* Cd4STe3 in Pmm2, point defect Sb_Te (site 2 of 2), on 1 of 12 sublattice sites: PET-OMAD-S+D3(BJ) (machine-learned potential) substitution energy E_sub 1.36 eV
* In3Al2P4Sb in Cm, neutral point defect V_In (site 3 of 3), 30-atom supercell, elemental reference states: PET-OMat-S+D3(BJ) (machine-learned potential) formation energy E_f 3.77 eV
* LiI in Fm-3m: MS-PBEl formation energy -1.25 eV/atom [observed: formation enthalpy = -271.1 kJ/mol (NaCl type, 298 K)]
* Cd3Zn3S4Se2 in C2, (100) surface, 18.1 Å film: DFT-PBEsol surface energy σ 0.39 J m⁻²
* HfTiNbSi6(110) slab in Imm2, 9.1 Å thick film: MS-B86bl N(E) within ~0.2 eV of E_F 0.505 states/eV per atom
* TiPdSi(010) slab in Pnma, 3.7 Å thick film: HISS+SOC (remark: doubtful: it includes the strain energy of another functional's geometry) surface energy σ 2.13 J m⁻²
* CoCuAl2 in Fm-3m, neutral Al-on-Cu antisite, 32-atom cell: DFT (LDA) N(E) within ~0.4 eV of E_F 0.483 states/eV per atom
* InGa3Al4N6P2 in Cm: DFT-r2SCAN formation energy -0.72 eV/atom
* Te2SeSO8 in Cm: WC (remark: doubtful: it includes the strain energy of another functional's geometry) formation energy -0.94 eV/atom
* MgCd6Te7 in R3m, point defect Al_Cd (site 1 of 6), on 1 of 18 sublattice sites: DFT-HSE06 computed widest band gap in the vicinity of the Fermi level 1.222 eV, computed ε(lowest unoccupied) − ε(highest occupied) 0.000 eV
* MgV2O4 in I41/amd, point defect Na_Mg, on 1 of 4 sublattice sites: DFT-PBEsol (remark: not the ground state) substitution energy E_sub 1.35 eV
* Nb3Au(110) slab in P4/mmm, 11.9 Å thick film: optB88-vdW (remark: doubtful: it includes the strain energy of another functional's geometry) surface energy σ 2.13 J m⁻²